Within the free ion's multiplets, NaCl-type neodymium monotelluride is found to have an effective magnetic moment of the free f ion at 300 K of 3.7 μ_B.
LiTb$_2$Ir$_2$ (space group Immm) was studied in the free ion's multiplets, where its effective magnetic moment of the free f ion at 300 K equals 9.7 μ_B.
CaTm5MgS8 (space group Immm) was studied in the free ion's multiplets, where its effective magnetic moment of the free f ion at 300 K equals 7.6 μ_B.